Calculated properties

Q: What does ωB97M-V//ωB97X-D3(BJ) give for gaseous nHexNH2 (name: hexylamine)?
A: The vertical ionization energy is 9.36 eV and the adiabatic ionization energy is 8.52 eV.

Task: estimate the CCSD(T)//ωB97X-D3(BJ) result for gaseous nPrSH (name: 1-propanethiol).
Answer: vertical ionization energy 9.24 eV and adiabatic ionization energy 9.15 eV

Task: estimate the r2SCAN-D4//ωB97X-D3(BJ) result for gaseous InMe(SiMe3) (name: methyl(trimethylsilyl)indium) (remark: not checked against measurements).
Answer: vertical ionization energy 6.27 eV, adiabatic ionization energy 5.43 eV, vertical electron affinity 0.62 eV, adiabatic electron affinity 1.22 eV and anion vertical detachment energy 1.53 eV

Task: estimate the r2SCAN-D4//ωB97X-D3(BJ) result for gaseous ScF (name: scandium monofluoride) (remark: not checked against measurements; not a one-electron transition, so may not be a spectrum's first strong band).
Answer: vertical ionization energy 6.46 eV